DFT-r2SCAN run on EuMg₃SiN₄ (I4₁/a) finished: average Bader volume of Eu = 18.4 Å³, average Bader volume of Mg = 5.2 Å³, average Bader volume of Si = 3.4 Å³, average Bader volume of N = 18.6 Å³
r2SCAN+rVV10 run on Sr₃Mn₂Cu₂Sb₄ (P3̄m1) finished: enthalpy of formation = -0.75 eV atom⁻¹
DFT-r2SCAN run on Fr2NaCoH6 (P-3m1) finished: V/N = 18.6 Å³ per atom
r2SCAN+rVV10 shifted to the HSE06 gap run on K₂P₃ (Fmmm) finished: refractive index along the a axis at 589 nm = 3.20, refractive index nb at 589 nm = 2.30, nc(589 nm) = 4.18
r2SCAN+rVV10 run on CaLaBi (I4/mmm) finished: total DOS at the Fermi energy calculated with SOC = 0.65 per eV per atom
r2SCAN+U run on CeH2CP2O6 (C2/m) finished: enthalpy of formation = -2.16 eV atom⁻¹
r2SCAN+rVV10 shifted to the HSE06 gap run on Ba3InSb3 (Pnma) finished: computed onset–gap separation (E_onset − E_gap) = 0.35 eV, threshold energy for direct absorption of 10 per micrometer = 1.81 eV, direct optical absorption coefficient α at λ = 589 nm = 21 per μm, η_max of an ideal 0.5 μm thick solar cell (direct transitions only) = 16.3 %
r2SCAN+U run on CaLaMnCrO₆ (Pc) finished: shear modulus G = 105 GPa, modulus of elasticity = 266 GPa, lateral contraction ratio ν = 0.27, D_calc = 5.73 g/cm3, K = 191 GPa, AU = 0.03
r2SCAN+rVV10 run on BaAgAs (P6₃/mmc) finished: average Bader volume of Ba = 26.8 Å³, average Bader volume of Ag = 24.1 Å³, average Bader volume of As = 31.1 Å³
DFT-r2SCAN run on Ir₂In₂B (Immm) finished: unscreened Drude plasma frequency ħω_p = 5.70 eV, unscreened plasma energy (minimum over polarisation directions) = 4.23 eV, energy of the lowest-lying plasmon = 16.27 eV, plasmonic figure of merit −ε′/ε″ at 633 nm = 0.16, solar absorptivity of the opaque material = 43 %, light transmittance τv of a 10 nm layer = 48 %
DFT-r2SCAN run on Sc₂MgAu₄In (R3̄m) finished: bandwidth of hyperbolic dispersion = 0.00 eV, mean imaginary part of the interband dielectric function from 800 to 2500 nm = 41
r2SCAN+U+rVV10 shifted to the HSE06 gap run on NiFeCl5 (C2/c) finished: computed onset–gap separation (E_onset − E_gap) = 0.14 eV, threshold energy for direct absorption of 10 per micrometer = 2.96 eV, direct optical absorption coefficient α at λ = 589 nm = 0.00 per μm, η_max of an ideal 0.5 μm thick solar cell (direct transitions only) = 11.1 %
DFT-r2SCAN run on Y₅Sc₄Ir₄ (I4/m) finished: position of the reflectivity dip = 520 nm, reflectivity at the dip wavelength = 43 %
r2SCAN+rVV10 run on SrIn₂SnBi₂ (Pmc2₁) finished: Bi 6p PDOS at EF (states/eV/Bi atom) = 0.19
DFT-HSE06 run on ZnInBi (F-43m) finished: computed electronic band gap = 0.00 eV
DFT-r2SCAN run on LiVIrGa (F4̄3m), recoil-free γ-ray resonance absorption by iridium-193 finished: isomeric shift of iridium referred to Ir metal = 1.23 mm/s, ΔEQ(Ir) = 0.00 mm/s
DFT-r2SCAN run on Ca₂PdGa₂ (C2/m) finished: shear modulus G = 22.3 GPa, modulus of elasticity = 59.1 GPa, lateral contraction ratio ν = 0.32, D_calc = 4.78 g/cm3, K = 54.7 GPa, AU = 0.43
r2SCAN+U run on Rb₂Ni₃PdF₁₂ (R3̄m) finished: computed electronic band gap = 0.84 eV
DFT-r2SCAN run on Ta₂PtCu (Pmm2) finished: nearest-neighbour Ta–Cu distance = 2.68 angstrom, nearest-neighbour Pt–Cu distance = 2.71 angstrom, nearest-neighbour Ta–Pt distance = 2.73 angstrom
DFT-r2SCAN run on B20 MnSi (P213) finished: CIE 1976 lightness = 75, color coordinate a* = -3, CIELAB b* = 2, chroma (C*ab) = 3
DFT-r2SCAN run on BiCu₂AlS₄ (I4̄2m) finished: principal EFG component Vzz at the S site = 3.04 ×10²¹ V/m², asymmetry parameter of the electric field gradient at S = 0.71, magnitude of the S quadrupole coupling constant = 5.10 MHz, max. NQR freq. (S) = 2.76 MHz
DFT-r2SCAN run on Y2IrSb (Amm2) finished: (ρλ)_max (worst transport axis) = 209 ×10⁻¹⁶ Ω m²
DFT-r2SCAN run on Sr3Sn5 (Cmcm) finished: imaginary dielectric function ε2 (interband only) at 3 eV = 13, imaginary dielectric function ε2 (interband only) at 5 eV = 6.1
r2SCAN+rVV10 run on NaLiHgTe₂ (C2/m) finished: electron effective mass = 0.24 m_0